## SnO2 (100) on a SnSe2 (0001) substrate
r²SCAN+rVV10 results
W_sep: 0.341 J/m2
shortest nearest-neighbour distance across the interface: 2.98 angstrom
interface dipole: 0.639 eV

## Cd0.5Zn0.5S–Al0.875In0.125P heterointerface, strained to GaAs0.25P0.75 (110)
HSE06+SOC results
valence-band offset (Cd0.5Zn0.5S minus Al0.875In0.125P): -0.603 eV
calculated bandgap of Cd0.5Zn0.5S: 2.57 eV
calculated bandgap of Al0.875In0.125P: 2.15 eV

## Zn (0001)/CaWO4 (001) (scheelite type)
r²SCAN+rVV10 results
interlayer distance at the interface: 2.71 angstrom

## CdI2 on PtTeSe
r²SCAN+rVV10 with HSE06 band edges results
conduction-band offset (CdI2 minus PtTeSe): 0.920 eV